DFT results

Q: What does HSE06 give for tetragonal Fe1 Ir2 Rh1 in I-4m2 (under 6 GPa pressure)?
A: The density of states N(E) averaged over approximately EF ± 0.2 eV is 0.442 states/eV per atom, the spin polarisation of the electronic states near the Fermi level is 5.51 % and the largest local magnetic moment (spin contribution) is 3.584 μ_B.

Task: estimate the rVV10 result for hexagonal Au1 Ga1 S1 Se1 in P63mc (at the lattice parameters of InGaSSe).
Answer: density of states N(E) averaged over approximately EF ± 0.2 eV 0.767 states/eV per atom

Q: What does GGA-PBEsol give for tetragonal Ag1 Au3 Ti2 in P4mm?
A: The density of states N(E) averaged over approximately EF ± 0.2 eV is 0.615 states/eV per atom, the spin polarisation of the electronic states near the Fermi level is 29.81 %, the stiffness matrix element C11 is 174.1 GPa, the stiffness matrix element C12 is 185.6 GPa, the stiffness matrix element C13 is 119.8 GPa and the stiffness matrix element C33 is 283.7 GPa.

Q: What does BEEF-vdW give for tetragonal Ag1 Ni1 Ti2 in P4/mmm (at the lattice parameters of Sc2NiAg)?
A: The density of states N(E) averaged over approximately EF ± 0.2 eV is 1.444 states/eV per atom, the avg. Fermi velocity vF is 1.910 10⁵ m/s, the spin polarisation of the electronic states near the Fermi level is 30.84 % and the largest local magnetic moment (spin contribution) is 0.790 μ_B.